Within r²SCAN with HSE06 band edges, Li/SiGe(110) (remark: this method failed a lab check: a barrier's change between two contacts on one III–V crystal; this method failed a lab check: a barrier's change between two nitrides or other such compounds on Si or Ge) is found to have an n-type Schottky barrier of 0.419 eV and a p-type Schottky barrier of 0.615 eV.

Within r²SCAN+rVV10, the cubic RuSi(100)/cubic InSb(100) interface, fit 2 is found to have a shortest distance across the interface of 2.62 Å and an interface dipole barrier of -0.232 eV.